Calculated properties

We ran r2SCAN+U+rVV10 on orthorhombic NaAg2CuCl5 in Cmc2_1 and found that its net magnetic moment μ is 0.1 μ_B/atom.

When tetragonal Fr2NiO2 in I4/mmm is calculated with r2SCAN+U+rVV10, the net magnetic moment μ is 0.0 μ_B/atom.

We ran r2SCAN+rVV10 on La3CSb in Cmcm and found that its net magnetic moment μ is 0.0 μ_B/atom.

We ran r2SCAN+U on Cr3Am(BO3)4 in C2 and found that its net magnetic moment μ is 0.8 μ_B/atom.

When monoclinic La8Co2C in C2/m is calculated with r2SCAN meta-GGA, the net magnetic moment μ is 0.1 μ_B/atom.

When orthorhombic V3SnC in Cmcm is calculated with r2SCAN meta-GGA, the net magnetic moment μ is 0.0 μ_B/atom.

When Y8CoGa2 in C2/m is calculated with r2SCAN meta-GGA, the net magnetic moment μ is 0.0 μ_B/atom.

We ran r2SCAN meta-GGA on tetragonal GdAgOSe in P4bm and found that its net magnetic moment μ is 0.0 μ_B/atom.

We ran r2SCAN meta-GGA on orthorhombic V12PdPt3 in Pmmm and found that its net magnetic moment μ is 0.0 μ_B/atom.

We ran r2SCAN meta-GGA on tetragonal HgPd4F12 in I4/mmm and found that its net magnetic moment μ is 0.0 μ_B/atom.

When tetragonal Y2TaNbGe2 in P-4m2 is calculated with r2SCAN meta-GGA, the net magnetic moment μ is 0.2 μ_B/atom.

When monoclinic KMnInI4 in P2_1/m is calculated with r2SCAN+U+rVV10, the net magnetic moment μ is 0.0 μ_B/atom.

We ran r2SCAN meta-GGA on Li4CuTaO6 in C2 and found that its net magnetic moment μ is 0.0 μ_B/atom.

When orthorhombic TiCrFe in Amm2 is calculated with r2SCAN meta-GGA, the net magnetic moment μ is 0.5 μ_B/atom.

We ran r2SCAN meta-GGA on cubic Sc3NiAl2C in Fd-3m and found that its net magnetic moment μ is 0.0 μ_B/atom.

When tetragonal FeON in I4/mmm is calculated with r2SCAN meta-GGA, the net magnetic moment μ is 0.0 μ_B/atom.

We ran r2SCAN+U on trigonal Ba3MgFe2O9 in P-3m1 and found that its net magnetic moment μ is 0.4 μ_B/atom.

When Na3Tl2CaO6 in C2/m is calculated with r2SCAN meta-GGA, the net magnetic moment μ is 0.1 μ_B/atom.

We ran r2SCAN meta-GGA on monoclinic Y2CuGe2O8 in Cm and found that its net magnetic moment μ is 0.0 μ_B/atom.

When monoclinic Sc6AuIn3 in P2_1/m is calculated with r2SCAN meta-GGA, the net magnetic moment μ is 0.0 μ_B/atom.

When CeBS3 in Pna21 is calculated with r2SCAN meta-GGA, the net magnetic moment μ is 0.2 μ_B/atom.

When monoclinic K2Ce2CoO6 in C2/m is calculated with r2SCAN+U, the net magnetic moment μ is 0.3 μ_B/atom.

When tetragonal Ra2Cu3O4Br2 in I4/mmm is calculated with r2SCAN+U, the net magnetic moment μ is 0.1 μ_B/atom.

When tetragonal TiTaIrPt in I-4m2 is calculated with r2SCAN meta-GGA, the net magnetic moment μ is 0.0 μ_B/atom.

When Mn5B3 in I4/mcm is calculated with r2SCAN meta-GGA, the net magnetic moment μ is 1.1 μ_B/atom.

When tetragonal Mg30CoFeO32 in P4/mmm is calculated with r2SCAN+U, the net magnetic moment μ is 0.0 μ_B/atom.

We ran r2SCAN+rVV10 on tetragonal Rb4VTe4 in P4_2/nmc and found that its net magnetic moment μ is 0.1 μ_B/atom.

When FeNi6As in P4/mmm is calculated with r2SCAN meta-GGA, the net magnetic moment μ is 0.8 μ_B/atom.

We ran r2SCAN meta-GGA on rhombohedral LiAm3TaO6 in R-3c and found that its net magnetic moment μ is 0.0 μ_B/atom.

We ran r2SCAN meta-GGA on orthorhombic Zr11Ir4Zn9 in Cmmm and found that its net magnetic moment μ is 0.1 μ_B/atom.

When Ba6SnO2 in C2/m is calculated with r2SCAN+rVV10, the net magnetic moment μ is 0.2 μ_B/atom.

We ran r2SCAN+U on Ca2Cr(PO4)2·2H2O in P-1 and found that its net magnetic moment μ is 0.2 μ_B/atom.